| Compound | Symmetry | System | Theory | Result |
|---|---|---|---|---|
| PdNiGeSi | Pmc21 | - | DFT (PBE) | density of states within about 0.2 eV of the Fermi energy 0.264 states/eV per atom |
| Mg2SnSiN4 | I-4 | Al substituting for Si, 1 in 4 | DFT (PBEsol) | net magnetic moment of the simulation cell (spin only) 0.991 Bohr magnetons; largest atomic spin magnetic moment 0.077 Bohr magnetons |